DFT results

Pb3Pd2 (space group P-3m1) was studied in PBE, where its atomic volume equals 25 Å3/atom. Within PBE, β-LuBO3 is found to have a static relative permittivity of 12.